Within optPBE-vdW, a neutral Cr vacancy in CrRh7 (space group Fm-3m) (32-atom cell) is found to have a density of states within about 0.4 eV of the Fermi energy of 1.201 states/eV per atom, a spin polarisation in the vicinity of the Fermi level of 13.40 % and a maximum atom-resolved spin moment of 2.130 Bohr magnetons. Substitutional bismuth in bcc V (1 out of 32) was studied in DFT (r2SCAN), where its density of states within about 0.4 eV of the Fermi energy equals 1.393 states/eV per atom. Within HISS, antimony at the germanium position in Ni3Mn2Ge (space group R-3m) (1 out of 4) is found to have a density of states within about 0.4 eV of the Fermi energy of 0.255 states/eV per atom, a spin polarisation in the vicinity of the Fermi level of -31.13 %, a total spin magnetic moment of the cell of 40.05 Bohr magnetons and a maximum atom-resolved spin moment of 4.440 Bohr magnetons. Pd3AuBi2Sb6 (space group R-3) was studied in DFT (r2SCAN), where its density of states within about 0.4 eV of the Fermi energy equals 0.385 states/eV per atom. Hg substituting for In (next to 2 N) in In5NAs4 (space group Imm2) (1 in 15) was studied in r2SCAN+rVV10, where its density of states within about 0.4 eV of the Fermi energy equals 0.260 states/eV per atom. Within hybrid DFT (HSE06), the neutral germanium self-interstitial in Sc7Ge2Te2 (space group Imm2) (33-atom host supercell) is found to have a density of states within about 0.4 eV of the Fermi energy of 0.581 states/eV per atom. Within DFT (PBEsol), a neutral strontium-site vacancy in Ga4CaSr (space group F-43m) (48-atom host supercell) (remark: doubtful) is found to have a density of states within about 0.4 eV of the Fermi energy of 0.542 states/eV per atom. Sc6Zn6Sn2Si (space group C2/m) was studied in WC, where its density of states within about 0.4 eV of the Fermi energy equals 0.719 states/eV per atom. Within DFT (PBEsol), indium at the silicon position in MnP-type PdSi (space group Pnma) (1 out of 16) is found to have a density of states within about 0.4 eV of the Fermi energy of 0.262 states/eV per atom. Within WC, AlYMgGe2 (space group P3m1) is found to have a density of states within about 0.4 eV of the Fermi energy of 0.171 states/eV per atom. Within hybrid DFT (HSE06), antimony at the cobalt position in C15 Co2Ta (space group Fd-3m) (1 out of 16) is found to have a density of states within about 0.4 eV of the Fermi energy of 0.429 states/eV per atom, a spin polarisation in the vicinity of the Fermi level of 8.26 %, a total spin magnetic moment of the cell of 34.05 Bohr magnetons and a maximum atom-resolved spin moment of 2.307 Bohr magnetons. A neutral Ni-on-Cu antisite in Ni4CuAl3 (space group P4/mmm) (32-atom cell) was studied in DFT (r2SCAN), where its density of states within about 0.4 eV of the Fermi energy equals 0.536 states/eV per atom. A neutral potassium-site vacancy in VK2Br6 (space group Fm-3m) (36-atom host supercell) was studied in DFT (PBEsol), where its density of states within about 0.4 eV of the Fermi energy equals 0.456 states/eV per atom, its spin polarisation in the vicinity of the Fermi level equals 88.94 %, its total spin magnetic moment of the cell equals 3 Bohr magnetons and its maximum atom-resolved spin moment equals 0.853 Bohr magnetons. Sb substituting for S (site 1 of 7) in TaMo3S7Te (space group P3m1) (1 in 28) was studied in HSE06+D3(BJ), where its density of states within about 0.4 eV of the Fermi energy equals 0.115 states/eV per atom. Si substituting for Al in PtCu2Al (space group I-4m2) (1 in 8) was studied in HISS, where its density of states within about 0.4 eV of the Fermi energy equals 0.260 states/eV per atom. Hafnium at the tantalum position in A15 AuTa3 (space group Pm-3n) (1 out of 24) was studied in hybrid DFT (HSE06) (remark: doubtful: the average over energy may be far from the value at the Fermi level itself, and can even change the other way), where its density of states within about 0.4 eV of the Fermi energy equals 0.874 states/eV per atom. Within r2SCAN+rVV10, ZnTi2N (space group P63/mmc) is found to have a density of states within about 0.4 eV of the Fermi energy of 0.491 states/eV per atom. Indium at the tin position in Cr3Si-type SnMo3 (1 out of 8) was studied in DFT (PBEsol), where its density of states within about 0.4 eV of the Fermi energy equals 0.571 states/eV per atom. Within SG4, a neutral carbon-site vacancy (site 1 of 3) in Ti5NbC6 (space group P-3m1) (48-atom host supercell) is found to have a density of states within about 0.4 eV of the Fermi energy of 0.260 states/eV per atom. Within DFT (PBEsol), Al5Cu2Ag2Ni (space group Cm) is found to have a density of states within about 0.4 eV of the Fermi energy of 0.244 states/eV per atom. Within HSE06+D3(BJ), 4H-NbSe2 is found to have a density of states within about 0.4 eV of the Fermi energy of 0.619 states/eV per atom. Within HSE12s, Pd2YSi2 (space group I4/mmm) is found to have a density of states within about 0.4 eV of the Fermi energy of 0.371 states/eV per atom. Within DFT (r2SCAN), Zn substituting for Cu (next to 7 Al and 7 Cu) in Cu4Al3 (space group R-3) (6.25% Zn) is found to have a density of states within about 0.4 eV of the Fermi energy of 0.208 states/eV per atom. HfCo2Si2 (space group I4/mmm) was studied in optB86b-vdW, where its density of states within about 0.4 eV of the Fermi energy equals 0.557 states/eV per atom. Within DFT (r2SCAN), Ti5Ca3SbO12 (space group P1) (dopants far apart) is found to have a density of states within about 0.4 eV of the Fermi energy of 0.347 states/eV per atom and a binding energy Eb of the defect pair (negative for attraction) of -0.780 eV. Within DFT (r2SCAN), cadmium at the zinc position (next to 4 Mg and 8 Pt) in Zn3Pt4Mg (space group I4/mmm) (1 out of 15) is found to have a density of states within about 0.4 eV of the Fermi energy of 0.222 states/eV per atom. Within LAK, Sn5Se7 (space group C2/m) (remark: doubtful) is found to have a density of states within about 0.4 eV of the Fermi energy of 0.199 states/eV per atom. A neutral palladium antisite on the tin site in SnPd2Ca (space group Pmmn) (32-atom host supercell) was studied in mBEEF, where its density of states within about 0.4 eV of the Fermi energy equals 0.401 states/eV per atom. Within DFT (PBEsol), iridium at the cobalt position (next to 8 Co) in GaCo3 (space group Fm-3m) (1 out of 24) is found to have a density of states within about 0.4 eV of the Fermi energy of 1.194 states/eV per atom, a spin polarisation in the vicinity of the Fermi level of -63.47 % and a maximum atom-resolved spin moment of 1.683 Bohr magnetons. Within DFT (PBEsol), tantalum at the manganese position in L21 Co2MnSi (1 out of 8) (remark: doubtful: the average over energy may be far from the value at the Fermi level itself, and can even change the other way) is found to have a density of states within about 0.4 eV of the Fermi energy of 0.459 states/eV per atom and a spin polarisation in the vicinity of the Fermi level of 12.16 %. A neutral boron-site vacancy (site 3 of 3) in GaBPSb (space group Cm) (24-atom host supercell) was studied in hybrid DFT (HSE06), where its density of states within about 0.4 eV of the Fermi energy equals 0.125 states/eV per atom. Within DFT (PBEsol), Co substituting for Fe in Zr5FeSb3 (space group P63/mcm) (1 in 4) is found to have a density of states within about 0.4 eV of the Fermi energy of 0.738 states/eV per atom, a spin polarisation in the vicinity of the Fermi level of -3.40 % and a maximum atom-resolved spin moment of 1.006 Bohr magnetons.